Calculated properties

The band of the Si-O stretch of OH bonded to Si (mixed with the motion of the slab's own bonds; bend of OH bonded to Hf and Si; 5 modes per cell) at the reacting site after the step O-H* + Hf(OMe)4 → O-Hf(OMe)3* + MeOH on α-cristobalite SiO2(101) with 4.9 single silanols per nm² (1.6 nm² cell) was studied in rev-vdW-DF2 (remark: such values missed their lab check in r2SCAN+rVV10; the product may have lower forms), where its intensity-weighted mean harmonic frequency equals 947 cm^-1.